Calculated properties

| formula | space group | method | remark | result |
|---|---|---|---|---|
| RuMgCa₂O₆ | P2₁/c, no. 14 | r2SCAN | - | G-modulus 74.5 GPa; E 192 GPa; Poisson ratio (ν) 0.28; ρ 4.42 g/cm^3; incompressibility K 148 GPa; universal anisotropy index A^U 0.11 |
| TaPt2Cu | Pmmn | r2SCAN | metallic, and in good metals electrons carry most of the heat | ratio of bulk modulus to shear modulus 2.74; P-wave velocity VP 4.61 km/s; transverse sound velocity 2.29 km/s; average acoustic velocity 2.57 km/s; Debye characteristic temperature 311 K; κ_min 0.85 W m⁻¹ K⁻¹ |
| WBaS₄ | I4₁/a, no. 88 | r2SCAN+rVV10 | - | volume 28.2 A^3/atom |
| Ga₄AuAg₃Ba₂ | P4̄m2, no. 115 | r2SCAN | - | worst-axis ρ0λ 40.0 ×10⁻¹⁶ Ω m² |
| CdSiN2 | Pna21 | r2SCAN | - | avg. Bader vol. (Cd) 15.3 Å^3; avg. Bader vol. (Si) 3.2 Å^3; avg. Bader vol. (N) 14.4 Å^3 |
| Sn₃GaIn₂ | Cmmm, no. 65 | r2SCAN | - | real part of the relative permittivity at 633 nm -45; imaginary relative permittivity (2nk) at 633 nm 25 |
| Ga₂AgBaGe | Imm2, no. 44 | r2SCAN | - | 450 nm reflectance 54 %; 550 nm reflectance 58 %; 633 nm reflectance 53 %; 650 nm reflectance 52 % |
| In₄Pd₁₇Se₄ | I4/m, no. 87 | r2SCAN | - | distance between the nearest palladium and selenium atoms 2.44 Å; shortest Pd–Pd distance 2.73 Å; distance between the nearest palladium and indium atoms 2.80 Å |
| KBa₄B₃O₉ | Ama2, no. 40 | r2SCAN | - | hole effective mass along [010] 7.3 m_e; mh* along c 9.1 m_e; effective mass of holes in the a direction 10 m_e |
| Pt2FeGe | Fmmm | r2SCAN | - | largest magnetic moment from the spin density integrated over an atomic sphere 3.00 μB |
| Sn₅In₇ | Pmm2, no. 25 | r2SCAN | - | E_form 0.10 eV per atom |
| C6H11NO | C2/c | HSE06 | - | computed Eg (direct) 6.08 eV; computed E_gap with SO coupling 6.06 eV |